H interstitial in amorphous In-Sn-Zn-O (In:Sn:Zn = 3:1:2) by hybrid DFT (HSE06) (remark: a learned potential made the glass; probably too shallow; leaves out levels buried in the valence band) -> σ_sites of the occupied KS H level, charge -1 0.16 eV
hydrogen interstitial (H_i) in amorphous In-W oxide with In:W = 14:1 by hybrid DFT (HSE06) (remark: a learned potential made the glass; probably too shallow; leaves out levels buried in the valence band) -> σ_sites of the occupied KS H level, charge -1 0.18 eV